DFT results

- TaNbAl10 (P312), biaxial ε∥ = +0.75%, (0001) plane: PET-OMAD-S (machine-learned potential) volume 16.1 Å³/atom
- HfWO4 (Cmmm), biaxial ε∥ = -1%, (001) plane: DFT-r2SCAN volume 11.9 Å³/atom